Ru substituting for Si at the (110) twin boundary in MnP-type NiSi, 1.47 solute atoms per nm²; RPBE (remark: not checked against measurements); segregation energy from the same sort of site in bulk NiSi (negative if bound) (most stable site) -1.14 eV
amorphous In-Ga-Zn oxide (In:Ga:Zn = 5:1:6), defect-free, quenched sample 1; HSE06 ΔSCF on r²SCAN geometries (remark: such values missed their lab check; a learned potential made the glass); change in the mean binding-energy difference O 1s less In 3d (relative to crystalline In2O3) -0.05 eV; change in the mean binding-energy difference O 1s less Ga 2p (relative to crystalline β-Ga2O3) -0.54 eV; change in the mean binding-energy difference O 1s less Zn 2p (relative to crystalline ZnO) -0.44 eV
gas-phase dissociation GaH2(OEt) → GaH(OEt) + H; PBE0-D3(BJ)//ωB97X-D3(BJ) (remark: not checked against measurements); bond dissociation energy at 0 K 3.22 eV
gas-phase dissociative electron attachment e⁻ + BMeF → BF + CH3⁻; CCSD(T)//ωB97X-D3(BJ) (remark: not checked against measurements); thermochemical threshold energy at 0 K 1.93 eV
bulk t-KNbO3 (P4mm), at zero stress; RPBE on r²SCAN+rVV10 geometries (remark: not checked against measurements); calculated band gap 1.64 eV
cyclo[CH2CH2CH2CH2CH2CH2]* → cyclo[CH2CH2CH2CH2CH2CH]* + H* on Ni(111); optB88-vdW//rev-vdW-DF2 (remark: not checked against measurements); reaction energy (each species adsorbed separately) 0.33 eV
diffusion of subsurface C toward the Al/Co-terminated CoAl(110) surface, 1.5 C atoms/nm², from the lowest-energy site at a depth of 2.15–4.3 Å to the lowest-energy site within 2.15 Å below the surface; r²SCAN+rVV10 on rescaled rev-vdW-DF2 geometries (remark: not checked against measurements; the slab may have a lower magnetic state; a whole plane shifted sideways, so it may depend on the slab's size); overall barrier (without zero-point energy) 0.75 eV
reaction TaH(Cp)* → Ta(Cp)* + H* on Si-terminated TaSi2(10-12); optB88-vdW//rev-vdW-DF2 (remark: the same calculation in rev-vdW-DF2 missed its lab check); activation barrier from the adsorbed reactant 0.61 eV
scission of surface-bound Al(CH3)3I into surface-bound Al(CH3)2I and CH3 on Cu(111); RPBE//rev-vdW-DF2 (remark: an adsorbate has partly split); activation barrier from the adsorbed reactant 0.85 eV
an O vacancy in a stack of amorphous Al2O3 between Mo(110) electrodes, 8.9 Å from the electrode's outer plane at interface 1, in the amorphous Al2O3, at a site bonded to 3 Al, 8.9×10¹³ per cm²; DFT-HSE06 (remark: one site in one model; not checked against measurements); formation energy at the electrode's Fermi level (against O2 molecules) 6.51 eV; scavenging energy to move this site's O into the electrode (negative if favourable) (between the electrode's inner atoms) 6.10 eV; energy to move this site's O to the nearer interface (negative if favourable) 2.35 eV
amorphous organosilica (SiCOH) with a quarter of its siloxane linkages replaced by Si-CH2-Si (represented by Si32C16O48H32), reaction Si-C + H2O → Si-OH + H-C of one molecule with one Si-C bond, single site chosen for a low-energy transition state: bond length 1.86 Å, Si under attack with 3 O and 1 C neighbors, departing C with 2 H and 2 Si neighbors and angles to the bond of 110°, 110° and 112°; r²SCAN+rVV10 (remark: this method missed its lab check on reaction energies; the glass is a bond-switching model); reaction energy (from the free gas and the empty glass, negative if favourable) -0.93 eV
low-density amorphous InGaZnO4 (4.75 g/cm³), O atom (bonded to 3 Ga; 2.97 Å from the defect) at an O vacancy holding two H (charge +2; as one H on metal and a hydroxyl; the missing O was bonded to 1 Ga and 2 Zn; nearest metals Ga at 1.8 Å, Zn at 2.5 Å, Zn at 2.8 Å, In at 3.1 Å and Ga at 3.7 Å); HSE06 on r²SCAN geometries (remark: such values missed their lab check; a learned potential made the glass); quadrupole coupling C_Q of ¹⁷O 5.44 MHz
tetragonal (P42/nmc) HfO2 co-doped with Y on 6.25% and Ce on 3.12% of the cation sites, with compensating vacancies on 1.56% of the O sites, fully relaxed, single Hf29Y2CeO63 SQS; r²SCAN+rVV10; mean Bader charge of Y 2.26 e; mean Bader charge of Hf 2.73 e; mean Bader charge of Ce 2.42 e; mean Bader charge of O -1.37 e
gas-phase reaction TaCl4(Me-amd) → TaCl4 + Me-amd, Me-amd: N,N'-dimethylacetamidinato; a collision-limit estimate on ωB97M-V//PBE0-D3(BJ) (remark: not checked against measurements; unsure, as CCSD(T) disagrees); log10 of an upper bound on the high-pressure rate constant in s⁻¹ (200 °C) -21.8; log10 of an upper bound on the high-pressure rate constant in s⁻¹ (300 °C) -14.5; log10 of an upper bound on the high-pressure rate constant in s⁻¹ (400 °C) -9.4
BF3 on an amorphous SiO2 surface with an Si-CH3 density of 4.1 nm⁻², coverage 0.69 × 10¹⁴ cm⁻², molecular state; ωB97M-V//r²SCAN+rVV10 (remark: not checked against measurements; one small patch, and a learned potential made the glass; at best metastable, as a reacted form is lower in r2SCAN+rVV10); adsorption energy (negative if bound) -0.43 eV
SiFN(CH3)2* → N(CH3)2* + SiF* on the Si-terminated (10-11) surface of hexagonal MoSi2; harmonic transition-state theory on RPBE//rev-vdW-DF2 (remark: no saddle was found on the path); log10 of the forward rate constant in s⁻¹ (200 °C) 9.4; log10 of the forward rate constant in s⁻¹ (300 °C) 10.3; log10 of the forward rate constant in s⁻¹ (400 °C) 10.9; log10 of the backward rate constant in s⁻¹ (300 °C, per site at unit coverages) 8.8
substitutional N at a lattice site 0.7 Å below the stepped Ir(211) surface, off-site relaxation of N; rev-vdW-DF2 (remark: metastable, as the impurity lies over 1 eV lower away from the site); height of N above the clean surface's top atoms 0.17 Å; displacement of N from the lattice site 2.14 Å; distance from N to the nearest Ir 1.85 Å; Bader charge of N -0.59 e; largest displacement of a host atom 0.13 Å
gaseous AlMe(AsH3)⁺, doublet, cation of: (arsine)(methyl)aluminium; ωB97X-D3(BJ); Hirshfeld charge on the Al atom 0.58 e; Hirshfeld charge on the methyl ligand -0.05 e; Hirshfeld charge on the arsine ligand 0.47 e; Hirshfeld spin population on the Al atom 0.74; Hirshfeld spin population on the methyl ligand 0.15; Hirshfeld spin population on the arsine ligand 0.12
single gas-phase pair of neutral He and Zn atoms, lowest electronic state found, relative to the separated-atom limit; scalar-relativistic r²SCAN (remark: not checked against measurements); interaction energy (0.05 Å apart) 11768.3 eV; interaction energy (0.07 Å apart) 7389.2 eV; interaction energy (0.1 Å apart) 4340.3 eV; interaction energy (0.125 Å apart) 3039.3 eV; interaction energy (0.15 Å apart) 2226.8 eV; interaction energy (0.2 Å apart) 1287.4 eV
LaAlO3 perovskite, (001) film at +1% biaxial strain, space group Imma, pseudocubic axes a ≤ b, single domain at 0 K and fixed strain; DFT (LDA) (remark: not checked against measurements); mean static permittivity 26.5; static permittivity normal to the film 24.2; static permittivity along a 27.6; static permittivity along b 27.6; static permittivity along c 24.2
the gas-phase protolysis PtCl2(CO)2 + HN(CH3)2 → Pt(N(CH3)2)Cl(CO)2 + HCl; ωB97M-V//ωB97X-D3(BJ) (remark: this method missed its lab check on transition metals' reaction enthalpies); reaction enthalpy at 298 K 81.2 kJ/mol; Gibbs energy of reaction at 100 °C and 1 bar 91.2 kJ/mol; Gibbs energy of reaction at 200 °C and 1 bar 94.1 kJ/mol; Gibbs energy of reaction at 300 °C and 1 bar 96.8 kJ/mol; Gibbs energy of reaction at 400 °C and 1 bar 99.5 kJ/mol
diamond cubic elemental silicon in Fd-3m, substitutional thallium (TlSi), ground-state structure at each charge state q; DFT-HSE06; change in formation energy at a hydrostatic volume change of -1.5% (charge -1, Fermi level at the valence band top) 112 meV; change in formation energy at a hydrostatic volume change of +1.5% (charge -1, Fermi level at the valence band top) -110 meV; change in formation energy at -2% biaxial strain in the (001) plane in the most favourable orientation (charge -1, Fermi level at the valence band top) 86 meV; change in formation energy at +2% biaxial strain in the (001) plane in the most favourable orientation (charge -1, Fermi level at the valence band top) -359 meV; change in formation energy at -1% strain under uniaxial stress along [110] in the most favourable orientation (charge -1, Fermi level at the valence band top) -31 meV; change in formation energy at +1% strain under uniaxial stress along [110] in the most favourable orientation (charge -1, Fermi level at the valence band top) -84 meV
pristine (0001) facet of Ru, ordered monolayer of the phosphonic acid C10H6F17O3P (R-PO(OH)2 → RPO3* + H2, R = 1H,1H,2H,2H-perfluorodecyl), coverage 2.27 molecules nm⁻², 1 per surface cell; r²SCAN+rVV10 on rev-vdW-DF2 geometries (remark: not checked against measurements); reaction energy per molecule (from the uncoated surface and the gas, negative if favourable) -2.60 eV; work function of the uncoated surface 5.16 eV
MoH2 adspecies on the Si termination of Mo5Si3(110); rev-vdW-DF2; shortest bond from adsorbate Mo to surface Si 2.38 Å; shortest bond from adsorbate Mo to surface Mo 2.88 Å; shortest bond from adsorbate H to surface Mo 1.86 Å; Mo-H bond length within the adsorbate 1.96 Å